First-principles data

r²SCAN with independent particles and HSE06's gap, at long wavelengths gives scheelite LiYF4 (gap: HSE06, wavelength: 589, thickness: 500) a static refractive index in the independent-particle approximation of 1.48 and an independent-particle birefringence Δn in the long-wavelength limit of 0.013. Experimentally, LiYF4 (I41/a) has a refractive index of 1.46 (tetragonal, single crystal, average index).
r²SCAN with independent particles and HSE06's gap, at long wavelengths gives Sr2ZnO2Cl2 (I4/mmm, no. 139) (gap: HSE06, wavelength: 589, thickness: 500) a static refractive index in the independent-particle approximation of 1.85 and an independent-particle birefringence Δn in the long-wavelength limit of 0.015.
r²SCAN with independent particles and HSE06's gap, at long wavelengths gives Ca3BN3 (P4/mmm, no. 123) (gap: HSE06, wavelength: 589, thickness: 500) a static refractive index in the independent-particle approximation of 2.20 and an independent-particle birefringence Δn in the long-wavelength limit of 0.415.
r²SCAN with independent particles and HSE06's gap, at long wavelengths gives BiCd2GaO6 (R3, no. 146) (gap: HSE06, wavelength: 589, thickness: 500) a static refractive index in the independent-particle approximation of 2.18 and an independent-particle birefringence Δn in the long-wavelength limit of 0.079.